Computed values

compound; symmetry; system; expt.; method; remark; electron work function [eV]
Cu1 La4 Mg1 (101) surface; P4/mmm; 10.6 Å thick; -; r2SCAN; -; 2.81
Mg3Pd4Al2; P-3m1; (10-10) surface, 11.3 Å film; -; rev-vdW-DF2; -; 4.01
Br4 K1 O1 Os1; -; Ba_K in a sheet, 1 out of 4; -; optB86b-vdW; doubtful; 6.34
Sb1 Sc1 Te1 (100) surface; I4/mmm; 8.3 Å thick; -; SCAN+rVV10; -; 4.31
Sb1 Y2; -; (001) surface slab, t ≈ 8 Å, outermost Y atoms replaced with Lu; -; LDA+U; -; 3.15
Au2 Rh1 Y1 (100) surface; I4/mmm; 4.0 Å thick; -; HSE06; -; 3.68
Cu2 S3 Zr1; -; As_S (next to 2 Cu and 2 Zr) in a sheet, 1 out of 18; -; GAM; -; 5.60
Ag2 Ca2 Ge2 La1; -; (11-20) surface slab, slab thickness of about 11 Å, surface indexed in the ordered cell; -; vdW-DF-cx; -; 2.85
Mn2AuN; R-3m; (11-20) surface, 8.6 Å film; -; HSE06; doubtful; 4.06
Pd7In3; C2/m; (110) surface, 7.8 Å film; -; PBEsol; -; 4.61
PtNi2Cu3; Cm; (010) surface, 7.8 Å film; -; vdW-DF-C09; -; 4.50
Ag1 Ti1 Zr1; -; (101) surface slab, t ≈ 10 Å, outermost Ag atoms replaced with Au; -; BEEF-vdW; -; 4.17
I1 N1 U1; P4/nmm; 2D sheet, 2-layer; -; MS1; doubtful; 4.40
Ag1 Y5 (110) surface; P4/mmm; 10.0 Å thick; -; r2SCAN+rVV10; -; 2.90
Ge1 Ta1 Ti2 (110) surface; P4/mmm; 9.4 Å thick; -; HSE06; -; 4.59
2H-NbTe2; -; 2D sheet, 1 layer thick; -; LDA; -; 5.26
Te (001) surface; Pm-3m; 9.7 Å thick; Te (P3121): work function = 4.7 eV (contact potential); r2SCAN+SOC; doubtful; 4.44
Se1 Sn1 Te1 (110) surface; C2/m; 7.6 Å thick; -; PBEsol; -; 4.83
Cu2SnP2; P-3m1; (11-20) surface, 5.7 Å film; -; r2SCAN; -; 4.64
HfB; Cmcm; (001) surface, 9.6 Å film; -; PBEsol; -; 3.39
Mg2 Pd3 Zn1 (110) surface; P4/mmm; 4.2 Å thick; -; PBEsol; -; 4.12
NbCuTe2; P21/m; (001) surface, 20.6 Å film; -; r2SCAN; -; 4.21
As3 Cu1 Ge2 (010) surface; Cc; 17.8 Å thick; -; HSEsol; doubtful; 4.74
Ru5Ni3; P3m1; (11-20) surface, 6.6 Å film; -; r2SCAN; -; 4.47